At the PBEsol level, Y2ScInN4 in P4mm shows an elastic constant C13 of 115.0 GPa, an elastic constant C33 of 296.7 GPa, an elastic constant C44 of 99.88 GPa, a Poisson's ratio (Hill average) of 0.247, a longitudinal speed of sound in a polycrystal of 7.161 km/s and a transverse speed of sound in a polycrystal of 4.150 km/s.

At the r²SCAN level, rhombohedral BiIn2Te in R-3m, rhombohedral shows an elastic constant C13 of 36.74 GPa, an elastic constant C33 of 69.57 GPa, an elastic constant C44 of 26.35 GPa, a Poisson's ratio (Hill average) of 0.309, a longitudinal speed of sound in a polycrystal of 3.109 km/s and a transverse speed of sound in a polycrystal of 1.636 km/s.

According to PBEsol, tetragonal IrCa2H5 in I4mm, tetragonal has an elastic constant C13 of 27.19 GPa, an elastic constant C33 of 112.8 GPa, an elastic constant C44 of 36.35 GPa, a Poisson's ratio (Hill average) of 0.214, a longitudinal speed of sound in a polycrystal of 4.603 km/s and a transverse speed of sound in a polycrystal of 2.778 km/s.

According to PBEsol, rhombohedral Cd3Mg2Se3Te2 in R3m, rhombohedral has an elastic constant C13 of 31.16 GPa, an elastic constant C33 of 71.70 GPa, an elastic constant C44 of 12.16 GPa, a Poisson's ratio (Hill average) of 0.357, a longitudinal speed of sound in a polycrystal of 3.605 km/s and a transverse speed of sound in a polycrystal of 1.701 km/s.

At the PBEsol level, trigonal Mg4STe3 in P3m1, trigonal shows an elastic constant C13 of 28.96 GPa, an elastic constant C33 of 60.07 GPa, an elastic constant C44 of 10.19 GPa, a Poisson's ratio (Hill average) of 0.363, a longitudinal speed of sound in a polycrystal of 3.959 km/s and a transverse speed of sound in a polycrystal of 1.837 km/s.

According to PBEsol, trigonal SrMg2S3 in P-3m1, trigonal has an elastic constant C13 of 41.35 GPa, an elastic constant C33 of 126.5 GPa, an elastic constant C44 of 45.80 GPa, a Poisson's ratio (Hill average) of 0.247, a longitudinal speed of sound in a polycrystal of 6.210 km/s and a transverse speed of sound in a polycrystal of 3.599 km/s.

At the PBEsol level, trigonal InBaGeH in P3m1, trigonal shows an elastic constant C13 of 23.60 GPa, an elastic constant C33 of 50.08 GPa, an elastic constant C44 of 37.21 GPa, a Poisson's ratio (Hill average) of 0.200, a longitudinal speed of sound in a polycrystal of 3.851 km/s and a transverse speed of sound in a polycrystal of 2.359 km/s.

At the PBEsol level, trigonal SrMg2SbBi in P3m1, trigonal shows an elastic constant C13 of 21.46 GPa, an elastic constant C33 of 63.63 GPa, an elastic constant C44 of 27.71 GPa, a Poisson's ratio (Hill average) of 0.231, a longitudinal speed of sound in a polycrystal of 3.767 km/s and a transverse speed of sound in a polycrystal of 2.227 km/s.

According to HSE06, tetragonal In2YBa in P4/mmm, tetragonal has an elastic constant C13 of 28.24 GPa, an elastic constant C33 of 63.53 GPa, an elastic constant C44 of 32.36 GPa and a Poisson's ratio (Hill average) of 0.264.

At the PBEsol level, tetragonal Ni2PtCoFe2 in P4mm, tetragonal shows an elastic constant C13 of 180.7 GPa, an elastic constant C33 of 290.5 GPa, an elastic constant C44 of 113.6 GPa, a largest spin moment on one atom of 2.696 μB, a Poisson's ratio (Hill average) of 0.322 and a longitudinal speed of sound in a polycrystal of 5.500 km/s.

At the PBEsol level, SrInSiH in P3m1 shows an elastic constant C13 of 22.81 GPa, an elastic constant C33 of 53.07 GPa, an elastic constant C44 of 36.30 GPa, a Poisson's ratio (Hill average) of 0.204, a longitudinal speed of sound in a polycrystal of 4.516 km/s and a transverse speed of sound in a polycrystal of 2.753 km/s.

At the PBEsol level, rhombohedral Cu2CoLa in R3m, rhombohedral shows an elastic constant C13 of 49.27 GPa, an elastic constant C33 of 143.3 GPa, an elastic constant C44 of 12.33 GPa and a Poisson's ratio (Hill average) of 0.342.